Crystal; Symmetry; Theory; Energy of formation [eV per atom]
tetragonal intermetallic NbRu3; I4/mmm, no. 139; SevenNet-0 (machine-learned potential); -0.12